Calculated properties

At the r²SCAN level, KNa2MgH5 [Immm] shows a m_e* (DOS) of 0.90 mₑ, an effective density of states at the conduction band edge at room temperature of 2.2e+19 cm^-3, an energy separation to the next conduction band of 0.98 eV, a hole effective mass m_p* of 1.1 mₑ, a m_h* (DOS) of 2.0 mₑ and a N_V (300 K) of 6.8e+19 cm^-3.
At the r²SCAN level, RbLaTe2O8 [C2/c] shows a m_e* (DOS) of 0.65 mₑ, an effective density of states at the conduction band edge at room temperature of 1.3e+19 cm^-3, an energy separation to the next conduction band of 0.94 eV, a hole effective mass m_p* of 6.3 mₑ, a m_h* (DOS) of 9.7 mₑ and a N_V (300 K) of 7.6e+20 cm^-3.
According to r²SCAN+rVV10, K2PtCl6-type rubidium hexachlorotitanate has a m_e* (DOS) of 9.1 mₑ, an effective density of states at the conduction band edge at room temperature of 6.9e+20 cm^-3, an energy separation to the next conduction band of 0.00 eV, a hole effective mass m_p* of 2.0 mₑ, a m_h* (DOS) of 7.5 mₑ and a N_V (300 K) of 5.1e+20 cm^-3.
According to r²SCAN, Ca3Ga2P4 [C2/c] has a m_e* (DOS) of 1.1 mₑ, an effective density of states at the conduction band edge at room temperature of 2.7e+19 cm^-3, an energy separation to the next conduction band of 0.01 eV, a hole effective mass m_p* of 0.38 mₑ, a m_h* (DOS) of 0.40 mₑ and a N_V (300 K) of 6.3e+18 cm^-3.
According to r²SCAN+U+rVV10, FeIrCl6 [P-31c] has a m_e* (DOS) of 20 mₑ, an effective density of states at the conduction band edge at room temperature of 2.2e+21 cm^-3, an energy of the next same-spin conduction band above the lowest conduction band of 0.01 eV, a hole effective mass m_p* of 4.6 mₑ, a m_h* (DOS) of 12 mₑ and a N_V (300 K) of 1e+21 cm^-3.
According to r²SCAN+rVV10, Ag2TeSeS2 [Cmc2_1] has a m_e* (DOS) of 2.1 mₑ, an effective density of states at the conduction band edge at room temperature of 7.4e+19 cm^-3, an energy separation to the next conduction band of 0.00 eV, a hole effective mass m_p* of 1.1 mₑ, a m_h* (DOS) of 1.8 mₑ and a N_V (300 K) of 6.1e+19 cm^-3.
According to r²SCAN, Bi3(Se2O5)(SeO3)3F [P21] has a m_e* (DOS) of 2.4 mₑ, an effective density of states at the conduction band edge at room temperature of 9.6e+19 cm^-3, an energy separation to the next conduction band of 0.07 eV, a hole effective mass m_p* of 7.6 mₑ, a m_h* (DOS) of 9.1 mₑ and a N_V (300 K) of 6.9e+20 cm^-3.
According to r²SCAN, Na4IrO5 [I4] has a m_e* (DOS) of 5.1 mₑ, an effective density of states at the conduction band edge at room temperature of 2.9e+20 cm^-3, an energy of the next same-spin conduction band above the lowest conduction band of 0.34 eV, a hole effective mass m_p* of 12 mₑ, a m_h* (DOS) of 9.0 mₑ and a N_V (300 K) of 6.8e+20 cm^-3.
According to r²SCAN+rVV10, lanthanum sulfide [C2/m] has a m_e* (DOS) of 1.4 mₑ, an effective density of states at the conduction band edge at room temperature of 4.1e+19 cm^-3, an energy separation to the next conduction band of 0.35 eV, a hole effective mass m_p* of 2.2 mₑ, a m_h* (DOS) of 3.0 mₑ and a N_V (300 K) of 1.3e+20 cm^-3.
According to r²SCAN, CuFeRhS4 [P4_122] has a m_e* (DOS) of 0.77 mₑ, an effective density of states at the conduction band edge at room temperature of 1.7e+19 cm^-3, an energy of the next same-spin conduction band above the lowest conduction band of 0.04 eV, a hole effective mass m_p* of 2.5 mₑ, a m_h* (DOS) of 5.8 mₑ and a N_V (300 K) of 3.5e+20 cm^-3.
At the r²SCAN+U level, Na2Ni(PO4)F [P2_1/c] shows a m_e* (DOS) of 16 mₑ, an effective density of states at the conduction band edge at room temperature of 1.6e+21 cm^-3, an energy of the next same-spin conduction band above the lowest conduction band of 0.00 eV, a ΔE from CBM to opposite-spin CBM of 0.73 eV, a hole effective mass m_p* of 5.9 mₑ and a m_h* (DOS) of 3.3 mₑ.
At the r²SCAN+U+rVV10 level, Tl2GaVCl6 [P-1] shows a m_e* (DOS) of 4.8 mₑ, an effective density of states at the conduction band edge at room temperature of 2.7e+20 cm^-3, an energy of the next same-spin conduction band above the lowest conduction band of 1.15 eV, a hole effective mass m_p* of 2.1 mₑ, a m_h* (DOS) of 3.4 mₑ and a N_V (300 K) of 1.6e+20 cm^-3.